Relaxed structures from a DFT study of Al substituting for W at the coincidence interface of tetragonal WSi2(110) with N-terminated TiN(111)

They can include metastable forms and reference structures, such as a clean host or a free molecule. Learned potentials proposed many of the starting structures, and made any amorphous part.

A periodic cell (AlN36Si52Ti27W25), relaxed in r2SCAN with the first 30 atoms held:
141
Lattice="9.0291 0 0 4.4596 7.8509 0 0.211 0.8546 23.8092" pbc="T T T"
Ti 1.488 0.871 19.346
Ti 7.527 0.857 19.289
Ti 6.018 3.502 19.304
Ti 9.008 3.496 19.255
Ti 4.458 6.132 19.273
Ti 7.488 6.1 19.286
Ti 10.525 6.139 19.298
Ti 4.536 0.872 19.383
Ti 3.003 3.52 19.427
N 1.38 2.684 20.333
N 7.472 7.735 20.333
N 4.603 2.68 20.39
N 3.004 5.223 20.354
N 8.992 5.24 20.44
N 4.514 7.879 20.362
N 10.48 7.886 20.368
N 7.53 2.649 20.507
N 6.009 5.255 20.503
W 7.517 4.397 21.996
Si 5.136 3.008 22.128
Si 9.947 2.996 22.067
Si 9.708 5.662 22.109
Si 7.502 7.181 22.072
Si 7.518 1.8 22.158
Si 5.261 5.669 22.156
W 2.986 4.462 22.406
W 5.163 8.274 22.364
W 9.798 8.267 22.392
Si 12.005 7.001 22.517
Si 2.984 1.752 22.559
Si 8.398 4.16 0.614
W 8.437 1.564 0.735
Si 6.202 2.881 0.677
W 6.16 5.474 0.738
Si 8.42 6.769 0.747
Si 1.665 0.239 0.822
Si 6.191 0.263 0.753
W 3.945 1.567 0.806
Si 1.649 2.89 0.752
Si 3.92 4.166 0.758
W 10.661 5.479 0.816
Si 3.907 6.8 0.794
Si 2.838 0.913 3.038
Si 7.351 0.917 3.002
Si 5.071 2.214 3.037
Si 9.569 2.21 3.013
W 2.806 3.515 3.039
W 7.319 3.52 3.012
Si 5.069 4.833 3.007
Si 9.567 4.827 3.029
Si 7.29 6.122 3.009
Si 11.795 6.124 3.029
W 5.032 7.445 3.038
W 9.545 7.45 3.037
Si 1.709 0.244 5.305
Si 6.222 0.242 5.285
W 3.963 1.562 5.304
W 8.479 1.555 5.293
Si 1.705 2.868 5.302
Si 6.224 2.871 5.291
Si 3.933 4.165 5.31
Si 8.449 4.165 5.295
W 6.193 5.48 5.289
W 10.708 5.473 5.3
Si 3.932 6.791 5.303
Si 8.451 6.795 5.288
Si 7.345 6.139 7.541
W 9.579 7.439 7.539
Si 2.861 0.904 7.608
Si 7.364 0.894 7.557
Si 5.102 2.2 7.596
Si 9.624 2.209 7.578
W 2.833 3.513 7.598
W 7.346 3.519 7.558
Si 5.094 4.827 7.565
Si 9.604 4.823 7.601
Si 11.838 6.134 7.593
W 5.069 7.434 7.558
W 4.019 1.524 9.834
W 8.485 1.531 9.757
Si 3.941 4.155 9.839
W 6.27 5.5 9.785
W 10.73 5.5 9.825
Si 8.495 6.794 9.819
Si 10.729 8.091 9.812
Si 6.287 2.842 9.868
Si 8.488 4.119 9.852
Si 3.97 6.819 9.865
Si 6.168 8.101 9.858
Si 1.696 2.829 10.047
Si 5.223 4.816 11.792
Si 4.406 0.861 12.217
Si 8.334 1.378 12.157
W 3.034 3.551 12.161
Al 7.423 6.115 12.198
Si 10.393 6.079 12.22
N 10.258 7.753 12.993
N 8.973 5.37 13.144
N 4.481 2.396 13.205
N 11.789 5.368 13.191
N 7.559 7.815 13.15
N 7.559 2.502 13.281
N 1.497 2.644 13.294
N 6.025 5.283 13.266
N 13.389 7.99 13.275
Ti 7.53 4.212 14.34
Ti 2.936 1.749 14.395
Ti 6.005 1.769 14.414
Ti 4.402 4.34 14.358
Ti 10.443 4.347 14.408
Ti 11.999 6.996 14.381
Ti 5.855 7.104 14.377
Ti 9.161 1.842 14.496
Ti 8.941 6.984 14.563
N 7.488 0.87 15.636
N 2.989 3.507 15.622
N 5.981 3.487 15.568
N 4.442 6.127 15.564
N 7.45 6.111 15.612
N 10.478 6.126 15.642
N 1.516 0.863 15.666
N 4.493 0.878 15.654
N 8.982 3.528 15.66
Ti 1.493 2.628 16.84
Ti 4.514 2.6 16.842
Ti 7.503 2.624 16.831
Ti 5.995 5.239 16.78
Ti 8.98 5.234 16.827
Ti 2.958 5.285 16.835
Ti 4.431 7.87 16.853
Ti 7.46 7.888 16.852
Ti 10.474 7.85 16.885
N 7.473 4.371 18.049
N 5.969 6.972 18.034
N 3.013 1.763 18.095
N 6.009 1.767 18.07
N 9.023 1.763 18.06
N 4.492 4.37 18.051
N 10.509 4.378 18.058
N 8.973 6.982 18.06
N 11.995 6.987 18.095

A periodic cell (AlN36Si52Ti27W25), relaxed in r2SCAN with the first 30 atoms held:
141
Lattice="9.0291 0 0 4.4596 7.8509 0 0.211 0.8546 23.8092" pbc="T T T"
Ti 1.488 0.871 19.346
Ti 7.527 0.857 19.289
Ti 6.018 3.502 19.304
Ti 9.008 3.496 19.255
Ti 4.458 6.132 19.273
Ti 7.488 6.1 19.286
Ti 10.525 6.139 19.298
Ti 4.536 0.872 19.383
Ti 3.003 3.52 19.427
N 1.38 2.684 20.333
N 7.472 7.735 20.333
N 4.603 2.68 20.39
N 3.004 5.223 20.354
N 8.992 5.24 20.44
N 4.514 7.879 20.362
N 10.48 7.886 20.368
N 7.53 2.649 20.507
N 6.009 5.255 20.503
W 7.517 4.397 21.996
Si 5.136 3.008 22.128
Si 9.947 2.996 22.067
Si 9.708 5.662 22.109
Si 7.502 7.181 22.072
Si 7.518 1.8 22.158
Si 5.261 5.669 22.156
W 2.986 4.462 22.406
W 5.163 8.274 22.364
W 9.798 8.267 22.392
Si 12.005 7.001 22.517
Si 2.984 1.752 22.559
Si 8.355 4.164 0.609
W 8.391 1.569 0.733
Si 6.157 2.886 0.677
Si 10.634 2.893 0.744
W 6.117 5.479 0.734
Si 8.377 6.776 0.741
Si 1.622 0.248 0.818
Si 6.149 0.269 0.756
W 3.903 1.574 0.81
Si 3.877 4.172 0.762
W 10.616 5.483 0.807
Si 3.864 6.808 0.792
Si 2.754 0.92 3.031
Si 7.27 0.926 3.003
Si 4.99 2.221 3.038
Si 9.484 2.218 3.012
W 2.72 3.522 3.031
W 7.235 3.528 3.008
Si 4.986 4.841 2.999
Si 9.482 4.835 3.019
Si 7.21 6.131 3.003
Si 11.71 6.134 3.023
W 4.949 7.451 3.035
W 9.464 7.458 3.031
Si 1.583 0.257 5.299
Si 6.106 0.257 5.293
W 3.844 1.573 5.289
W 8.356 1.57 5.293
Si 1.576 2.878 5.298
Si 6.107 2.883 5.285
Si 3.804 4.178 5.288
Si 8.326 4.173 5.294
W 6.072 5.489 5.284
W 10.58 5.49 5.287
Si 3.804 6.803 5.293
Si 8.33 6.809 5.277
Si 4.899 4.829 7.521
Si 7.187 6.154 7.53
W 4.893 7.476 7.544
W 9.427 7.463 7.53
Si 2.692 0.928 7.561
Si 7.224 0.918 7.597
Si 4.944 2.228 7.571
Si 9.457 2.227 7.634
W 2.664 3.534 7.555
W 7.203 3.512 7.58
Si 9.45 4.841 7.57
Si 11.683 6.149 7.602
W 6.019 5.511 9.641
W 3.805 1.57 9.776
Si 3.769 4.195 9.843
Si 8.264 4.287 9.831
W 10.531 5.528 9.828
Si 8.291 6.835 9.812
Si 6.025 8.031 9.793
Si 10.505 8.089 9.809
W 8.304 1.519 9.921
Si 6.036 2.891 9.879
Si 3.808 6.767 9.88
Si 1.611 2.921 10.016
Si 6.735 4.851 11.776
Si 4.1 1.319 12.149
W 9.028 3.583 12.106
Al 1.44 0.988 12.16
Si 7.709 0.919 12.278
Si 10.708 6.043 12.254
N 10.786 7.774 12.948
N 7.519 8.077 13.128
N 9.246 5.394 13.184
N 4.507 8.007 13.225
N 7.592 2.439 13.252
N 4.55 2.517 13.312
N 1.508 2.577 13.284
N 6.071 5.229 13.311
N 2.945 5.321 13.301
Ti 7.647 4.345 14.282
Ti 4.483 4.362 14.262
Ti 10.577 4.316 14.405
Ti 6.053 6.984 14.377
Ti 9.006 6.98 14.414
Ti 2.962 1.848 14.517
Ti 6.067 1.819 14.478
Ti 12.135 6.971 14.475
Ti 9.077 1.783 14.579
N 4.562 0.879 15.627
N 3.063 3.537 15.647
N 6.051 3.498 15.581
N 4.553 6.101 15.583
N 7.553 6.124 15.57
N 10.547 6.148 15.638
N 1.558 0.859 15.676
N 7.556 0.867 15.664
N 9.043 3.542 15.65
Ti 3.023 5.24 16.83
Ti 6.039 5.242 16.759
Ti 9.025 5.263 16.81
Ti 1.551 2.642 16.874
Ti 4.518 2.604 16.876
Ti 7.549 2.629 16.851
Ti 4.507 7.857 16.86
Ti 7.533 7.89 16.853
Ti 10.537 7.888 16.876
N 6.013 6.968 18.039
N 3.035 1.768 18.113
N 6.035 1.772 18.075
N 9.042 1.76 18.068
N 4.533 4.38 18.052
N 7.516 4.383 18.055
N 10.533 4.385 18.063
N 9.009 6.99 18.056
N 12.021 6.984 18.091

A periodic cell (AlN36Si52Ti27W25), relaxed in r2SCAN with the first 30 atoms held:
141
Lattice="9.0291 0 0 4.4596 7.8509 0 0.211 0.8546 23.8092" pbc="T T T"
Ti 1.488 0.871 19.346
Ti 7.527 0.857 19.289
Ti 6.018 3.502 19.304
Ti 9.008 3.496 19.255
Ti 4.458 6.132 19.273
Ti 7.488 6.1 19.286
Ti 10.525 6.139 19.298
Ti 4.536 0.872 19.383
Ti 3.003 3.52 19.427
N 1.38 2.684 20.333
N 7.472 7.735 20.333
N 4.603 2.68 20.39
N 3.004 5.223 20.354
N 8.992 5.24 20.44
N 4.514 7.879 20.362
N 10.48 7.886 20.368
N 7.53 2.649 20.507
N 6.009 5.255 20.503
W 7.517 4.397 21.996
Si 5.136 3.008 22.128
Si 9.947 2.996 22.067
Si 9.708 5.662 22.109
Si 7.502 7.181 22.072
Si 7.518 1.8 22.158
Si 5.261 5.669 22.156
W 2.986 4.462 22.406
W 5.163 8.274 22.364
W 9.798 8.267 22.392
Si 12.005 7.001 22.517
Si 2.984 1.752 22.559
Si 8.382 4.162 0.601
Si 6.175 0.266 0.748
W 8.42 1.568 0.735
Si 6.186 2.884 0.668
Si 10.663 2.892 0.744
W 6.144 5.476 0.735
Si 8.405 6.773 0.74
Si 1.649 0.243 0.815
W 3.93 1.57 0.807
Si 3.904 4.169 0.753
W 10.645 5.482 0.812
Si 3.892 6.805 0.787
Si 2.809 0.919 3.026
Si 7.321 0.924 2.992
Si 5.04 2.218 3.03
Si 9.537 2.216 3.001
W 2.775 3.516 3.036
W 7.287 3.525 3.014
Si 5.037 4.838 2.989
Si 9.535 4.831 3.01
Si 7.259 6.126 2.995
Si 11.762 6.129 3.013
W 5.001 7.449 3.037
W 9.513 7.458 3.037
Si 6.179 0.247 5.271
Si 1.66 0.253 5.285
W 3.917 1.573 5.322
W 8.429 1.568 5.289
Si 1.655 2.873 5.289
Si 6.18 2.883 5.273
Si 3.882 4.173 5.281
Si 8.405 4.171 5.282
W 6.147 5.485 5.281
W 10.663 5.476 5.287
Si 3.881 6.798 5.284
Si 8.406 6.8 5.264
Si 7.305 0.91 7.534
Si 5.016 4.827 7.527
Si 7.29 6.157 7.5
W 9.524 7.447 7.528
W 4.981 7.457 7.533
Si 2.793 0.898 7.584
Si 5.052 2.208 7.586
Si 9.563 2.215 7.586
W 2.758 3.517 7.617
W 7.336 3.528 7.584
Si 9.558 4.842 7.558
Si 11.763 6.128 7.555
W 6.116 5.487 9.635
W 3.958 1.494 9.829
W 8.419 1.49 9.798
Si 6.183 2.839 9.824
Si 3.95 4.101 9.841
Si 3.939 6.808 9.797
Si 8.332 6.819 9.807
Si 6.118 8.024 9.832
Si 10.633 8.134 9.796
Si 8.27 4.228 9.913
Al 10.681 5.389 9.949
Si 1.726 2.664 9.993
Si 5.313 4.939 11.802
W 9.329 3.435 12.001
W 3.103 3.597 12.128
Si 8.162 1.152 12.169
Si 4.332 0.879 12.273
Si 10.39 6.138 12.304
N 10.254 7.796 12.995
N 4.495 2.432 13.248
N 7.621 2.546 13.19
N 9.11 5.24 13.167
N 11.835 5.425 13.176
N 1.585 2.6 13.322
N 6.001 5.25 13.323
N 7.568 7.933 13.302
N 4.374 7.955 13.301
Ti 7.541 4.326 14.244
Ti 6.015 7.077 14.265
Ti 6.027 1.8 14.446
Ti 4.457 4.338 14.368
Ti 2.945 1.783 14.477
Ti 9.146 1.808 14.502
Ti 10.559 4.361 14.488
Ti 8.924 6.975 14.519
Ti 12.058 6.966 14.469
N 7.52 0.886 15.626
N 6.017 3.498 15.577
N 8.999 3.534 15.642
N 4.474 6.129 15.58
N 7.466 6.104 15.581
N 1.534 0.844 15.665
N 4.537 0.875 15.656
N 3.041 3.515 15.681
N 10.505 6.135 15.666
Ti 7.519 2.621 16.837
Ti 8.984 5.244 16.821
Ti 6.012 5.251 16.768
Ti 1.53 2.629 16.874
Ti 4.513 2.615 16.871
Ti 2.97 5.246 16.868
Ti 4.454 7.885 16.859
Ti 7.486 7.868 16.864
Ti 10.51 7.853 16.889
N 7.484 4.377 18.048
N 5.985 6.972 18.037
N 3.021 1.76 18.106
N 6.027 1.766 18.071
N 9.028 1.764 18.062
N 4.509 4.37 18.061
N 10.515 4.378 18.068
N 8.984 6.98 18.061
N 12.01 6.987 18.098

A periodic cell (AlN36Si52Ti27W25), relaxed in r2SCAN with the first 30 atoms held:
141
Lattice="9.0291 0 0 4.4596 7.8509 0 0.211 0.8546 23.8092" pbc="T T T"
Ti 1.488 0.871 19.346
Ti 7.527 0.857 19.289
Ti 6.018 3.502 19.304
Ti 9.008 3.496 19.255
Ti 4.458 6.132 19.273
Ti 7.488 6.1 19.286
Ti 10.525 6.139 19.298
Ti 4.536 0.872 19.383
Ti 3.003 3.52 19.427
N 1.38 2.684 20.333
N 7.472 7.735 20.333
N 4.603 2.68 20.39
N 3.004 5.223 20.354
N 8.992 5.24 20.44
N 4.514 7.879 20.362
N 10.48 7.886 20.368
N 7.53 2.649 20.507
N 6.009 5.255 20.503
W 7.517 4.397 21.996
Si 5.136 3.008 22.128
Si 9.947 2.996 22.067
Si 9.708 5.662 22.109
Si 7.502 7.181 22.072
Si 7.518 1.8 22.158
Si 5.261 5.669 22.156
W 2.986 4.462 22.406
W 5.163 8.274 22.364
W 9.798 8.267 22.392
Si 12.005 7.001 22.517
Si 2.984 1.752 22.559
Si 8.393 4.151 0.612
W 8.433 1.555 0.735
Si 1.644 2.881 0.749
Si 6.198 2.872 0.674
W 6.155 5.465 0.734
Si 8.415 6.761 0.744
Si 1.661 0.231 0.82
Si 6.187 0.255 0.753
W 3.941 1.559 0.806
Si 3.915 4.158 0.757
W 10.656 5.47 0.813
Si 3.902 6.792 0.793
Si 2.829 0.896 3.034
Si 7.341 0.901 3
Si 5.062 2.197 3.037
Si 9.559 2.193 3.013
W 2.795 3.498 3.034
W 7.308 3.504 3.01
Si 5.058 4.816 2.998
Si 9.557 4.81 3.022
Si 7.281 6.106 3.004
Si 11.785 6.107 3.027
W 5.022 7.427 3.035
W 9.536 7.434 3.033
Si 1.694 0.221 5.3
Si 6.208 0.218 5.287
W 3.949 1.538 5.299
W 8.465 1.529 5.288
Si 1.689 2.843 5.302
Si 6.209 2.846 5.289
Si 3.915 4.14 5.295
Si 8.435 4.14 5.289
W 6.177 5.458 5.281
W 10.692 5.451 5.296
Si 3.915 6.767 5.296
Si 8.438 6.773 5.278
W 7.342 3.461 7.545
Si 5.063 4.79 7.544
Si 7.334 6.105 7.51
W 9.553 7.408 7.539
Si 2.841 0.877 7.604
Si 7.349 0.862 7.569
Si 5.073 2.168 7.591
Si 9.603 2.178 7.578
W 2.811 3.481 7.588
Si 9.579 4.79 7.603
Si 11.816 6.1 7.586
W 5.038 7.428 7.556
W 6.199 5.414 9.648
W 8.468 1.501 9.819
Si 6.25 2.821 9.843
Si 3.959 4.131 9.841
W 10.699 5.471 9.832
Si 8.436 6.712 9.844
Si 3.938 6.756 9.844
Si 6.2 7.958 9.813
Si 10.678 8.041 9.799
W 3.976 1.467 9.868
Si 8.42 4.124 9.874
Si 1.665 2.885 9.988
Si 5.356 4.912 11.79
Al 1.557 1.009 12.136
W 3.078 3.592 12.127
Si 4.41 0.9 12.246
Si 7.989 1.326 12.172
Si 10.364 6.045 12.235
N 10.269 7.778 12.941
N 4.505 2.453 13.228
N 11.836 5.392 13.187
N 7.476 8.025 13.188
N 4.445 8.073 13.166
N 7.523 2.534 13.309
N 1.537 2.59 13.276
N 5.974 5.26 13.336
N 9.096 5.321 13.272
Ti 7.584 4.369 14.217
Ti 4.415 4.359 14.34
Ti 10.508 4.325 14.41
Ti 5.971 7.009 14.385
Ti 12.034 6.976 14.405
Ti 3.004 1.8 14.542
Ti 5.993 1.826 14.478
Ti 9.12 1.844 14.526
Ti 8.903 6.985 14.472
N 7.513 0.879 15.615
N 5.995 3.503 15.587
N 8.983 3.554 15.633
N 4.458 6.137 15.577
N 7.463 6.109 15.582
N 10.491 6.156 15.632
N 1.518 0.868 15.675
N 4.519 0.883 15.67
N 3.008 3.536 15.659
Ti 7.523 2.626 16.844
Ti 2.975 5.269 16.849
Ti 6 5.25 16.766
Ti 8.975 5.251 16.797
Ti 7.474 7.879 16.847
Ti 1.508 2.649 16.87
Ti 4.481 2.624 16.888
Ti 4.435 7.893 16.861
Ti 10.492 7.883 16.874
N 7.483 4.386 18.045
N 5.976 6.972 18.036
N 3.016 1.768 18.112
N 6.019 1.773 18.072
N 9.023 1.77 18.065
N 4.5 4.381 18.063
N 10.508 4.39 18.06
N 8.98 6.985 18.055
N 11.997 6.997 18.091

A slab (AlN36Si52Ti27W25), relaxed in r2SCAN with the first 30 atoms held:
141
Lattice="9.0291 0 0 4.4596 7.8509 0 0 0 35.81" pbc="T T F"
Ti 9.008 3.496 12.332
Ti 1.488 0.871 12.423
Ti 7.527 0.857 12.367
Ti 6.018 3.502 12.382
Ti 4.458 6.132 12.35
Ti 7.488 6.1 12.364
Ti 10.525 6.139 12.375
Ti 4.536 0.872 12.461
Ti 3.003 3.52 12.505
N 0.054 0.028 13.44
N 6.02 0.035 13.446
N 10.409 2.684 13.41
N 3.004 5.223 13.431
N 7.472 7.735 13.411
N 4.603 2.68 13.467
N 8.992 5.24 13.517
N 7.53 2.649 13.585
N 6.009 5.255 13.58
Si 9.947 2.996 15.145
W 7.517 4.397 15.073
Si 7.518 1.8 15.235
Si 5.136 3.008 15.206
Si 5.261 5.669 15.233
Si 9.708 5.662 15.187
Si 7.502 7.181 15.15
W 0.703 0.423 15.442
W 5.338 0.416 15.47
W 2.986 4.462 15.484
Si 2.984 1.752 15.637
Si 12.005 7.001 15.594
Al 7.489 6.124 5.576
N 6.083 5.296 6.414
N 8.904 5.301 6.41
N 7.481 7.754 6.408
N 0.02 0.006 6.53
N 6.016 0.007 6.533
N 1.498 2.632 6.464
N 4.501 2.631 6.468
N 7.513 2.638 6.524
N 2.981 5.237 6.468
Ti 2.999 1.746 7.21
Ti 4.487 4.37 7.229
Ti 10.502 4.37 7.218
Ti 6 1.755 7.286
Ti 9.026 1.754 7.282
Ti 11.992 6.977 7.28
Ti 7.499 4.248 7.458
Ti 9.091 7.049 7.495
Ti 5.869 7.05 7.487
N 1.532 0.893 8.728
N 4.505 0.892 8.737
N 2.999 3.496 8.717
N 5.997 3.508 8.736
N 9.026 3.51 8.729
N 4.484 6.103 8.726
N 10.501 6.107 8.727
N 7.53 0.886 8.77
N 7.495 6.126 8.825
Ti 9.017 0.022 9.946
Ti 1.506 2.62 9.887
Ti 4.51 2.618 9.911
Ti 7.519 2.607 9.938
Ti 6.008 5.245 9.946
Ti 8.997 5.248 9.944
Ti 12.014 5.266 9.903
Ti 3.025 0.003 9.961
Ti 6.063 0.022 9.956
N 3.015 1.763 11.148
N 6.013 1.765 11.149
N 9.036 1.763 11.128
N 4.495 4.365 11.134
N 7.5 4.366 11.138
N 10.523 4.367 11.123
N 5.98 6.99 11.13
N 8.998 6.992 11.141
N 12.001 6.982 11.168
Si 8.593 5.018 17.497
Si 6.386 1.122 17.64
W 8.63 2.421 17.614
Si 6.394 3.739 17.563
Si 10.87 3.747 17.636
Si 4.115 5.025 17.646
W 6.354 6.334 17.615
Si 8.614 7.626 17.631
Si 1.861 1.1 17.709
W 4.14 2.426 17.691
W 10.855 6.337 17.698
Si 13.128 7.657 17.68
W 0.749 0.454 19.918
W 5.262 0.459 19.918
Si 3.014 1.772 19.922
Si 7.527 1.776 19.889
Si 5.25 3.074 19.921
Si 9.745 3.07 19.897
W 2.982 4.375 19.916
W 7.496 4.379 19.889
Si 5.245 5.693 19.89
Si 9.741 5.687 19.911
Si 7.469 6.984 19.89
Si 11.973 6.986 19.913
Si 1.87 1.106 22.191
Si 6.386 1.107 22.177
W 4.126 2.423 22.179
W 8.636 2.417 22.169
Si 6.382 3.73 22.17
Si 10.89 3.729 22.173
Si 4.094 5.029 22.186
Si 8.609 5.029 22.182
W 6.352 6.343 22.156
W 10.868 6.34 22.176
Si 8.608 7.656 22.169
Si 13.116 7.655 22.183
W 0.758 0.455 24.42
W 5.261 0.453 24.411
W 2.972 4.377 24.445
W 7.497 4.388 24.419
Si 5.246 5.7 24.431
Si 7.491 7.006 24.424
Si 3.002 1.773 24.466
Si 7.512 1.764 24.48
Si 5.248 3.071 24.496
Si 9.756 3.07 24.459
Si 9.751 5.687 24.465
Si 11.988 6.999 24.497
Si 4.135 5.053 26.628
W 6.362 6.35 26.61
Si 6.277 1.045 26.726
Si 1.859 1.121 26.702
W 4.121 2.434 26.702
W 8.608 2.401 26.654
Si 8.621 5.017 26.701
W 10.879 6.334 26.703
Si 8.594 7.649 26.726
Si 10.841 3.701 26.892
Si 6.46 3.771 26.868
Si 13.198 7.709 26.87
Si 7.42 1.712 28.748
Si 5.27 5.719 28.728
W 3.204 4.515 28.782
Si 5.235 3.025 28.912
Si 11.943 7.014 28.915

A slab (AlN36Si52Ti27W25), relaxed in r2SCAN with the first 30 atoms held:
141
Lattice="9.0291 0 0 4.4596 7.8509 0 0 0 35.81" pbc="T T F"
Ti 9.008 3.496 12.332
Ti 1.488 0.871 12.423
Ti 7.527 0.857 12.367
Ti 6.018 3.502 12.382
Ti 4.458 6.132 12.35
Ti 7.488 6.1 12.364
Ti 10.525 6.139 12.375
Ti 4.536 0.872 12.461
Ti 3.003 3.52 12.505
N 0.054 0.028 13.44
N 6.02 0.035 13.446
N 10.409 2.684 13.41
N 3.004 5.223 13.431
N 7.472 7.735 13.411
N 4.603 2.68 13.467
N 8.992 5.24 13.517
N 7.53 2.649 13.585
N 6.009 5.255 13.58
Si 9.947 2.996 15.145
W 7.517 4.397 15.073
Si 7.518 1.8 15.235
Si 5.136 3.008 15.206
Si 5.261 5.669 15.233
Si 9.708 5.662 15.187
Si 7.502 7.181 15.15
W 0.703 0.423 15.442
W 5.338 0.416 15.47
W 2.986 4.462 15.484
Si 2.984 1.752 15.637
Si 12.005 7.001 15.594
N 0.004 0.006 6.504
N 3.015 0.007 6.503
N 6.023 0.007 6.506
N 1.492 2.623 6.503
N 4.501 2.624 6.509
N 7.509 2.622 6.502
N 2.978 5.239 6.507
N 5.985 5.24 6.502
N 8.997 5.24 6.499
Ti 6.003 1.746 7.249
Ti 9.016 1.747 7.241
Ti 4.481 4.364 7.25
Ti 7.491 4.364 7.228
Ti 10.502 4.364 7.242
Ti 5.968 6.983 7.241
Ti 8.979 6.983 7.241
Ti 11.988 6.981 7.249
Ti 2.996 1.747 7.25
N 1.523 0.889 8.785
N 4.514 0.888 8.792
N 7.529 0.887 8.778
N 2.999 3.493 8.793
N 6.004 3.5 8.792
N 9.022 3.5 8.786
N 4.487 6.113 8.779
N 7.495 6.121 8.787
N 10.5 6.115 8.782
Ti 0.012 0.014 9.907
Ti 3.028 0.015 9.899
Ti 6.038 0.016 9.918
Ti 1.509 2.629 9.9
Ti 4.508 2.627 9.926
Ti 7.519 2.622 9.881
Ti 2.988 5.245 9.919
Ti 5.99 5.25 9.88
Ti 9.018 5.254 9.875
N 6.025 1.76 11.137
N 9.027 1.759 11.118
N 4.503 4.373 11.138
N 7.501 4.371 11.124
N 10.514 4.376 11.126
N 5.984 6.986 11.118
N 8.995 6.986 11.127
N 3.016 1.759 11.155
N 12.002 6.991 11.154
Si 8.594 5.017 17.495
Si 6.387 1.12 17.64
W 8.631 2.42 17.615
Si 6.396 3.738 17.563
Si 10.871 3.747 17.636
Si 4.116 5.024 17.645
W 6.354 6.331 17.617
Si 8.615 7.625 17.631
Si 1.861 1.097 17.708
W 4.141 2.425 17.689
W 10.856 6.335 17.699
Si 13.129 7.657 17.68
W 0.751 0.451 19.92
W 5.264 0.457 19.919
Si 3.016 1.77 19.918
Si 7.529 1.774 19.884
Si 5.252 3.072 19.922
Si 9.748 3.069 19.897
W 2.984 4.371 19.918
W 7.499 4.377 19.894
Si 5.247 5.69 19.888
Si 9.744 5.685 19.911
Si 7.471 6.981 19.891
Si 11.974 6.982 19.914
Si 1.875 1.106 22.182
Si 6.388 1.102 22.172
W 4.129 2.424 22.183
W 8.639 2.42 22.173
Si 6.388 3.731 22.167
Si 10.893 3.726 22.179
Si 4.096 5.026 22.186
Si 8.614 5.028 22.181
W 6.356 6.336 22.164
W 10.87 6.332 22.181
Si 13.118 7.649 22.18
Si 8.612 7.654 22.171
W 0.757 0.45 24.411
W 5.266 0.448 24.412
Si 5.238 5.696 24.435
Si 7.489 7.01 24.42
Si 3.007 1.76 24.47
Si 7.516 1.758 24.45
Si 5.249 3.058 24.467
Si 9.766 3.071 24.455
W 2.975 4.372 24.47
W 7.507 4.384 24.45
Si 9.761 5.685 24.494
Si 11.978 6.997 24.485
W 8.614 2.4 26.616
W 6.321 6.383 26.601
Si 1.828 1.084 26.72
Si 6.382 1.066 26.706
W 4.181 2.406 26.698
Si 6.377 3.748 26.747
Si 4.08 5.082 26.658
Si 8.549 5.156 26.712
Si 8.609 7.713 26.744
Si 13.128 7.72 26.75
W 10.849 6.376 26.783
Si 10.942 3.565 26.855
Si 5.385 5.522 28.681
Si 7.687 3.161 28.788
W 3.271 4.305 28.829
Al 9.702 4.532 28.896
Si 5.334 2.949 28.989
Si 11.396 6.501 29.248
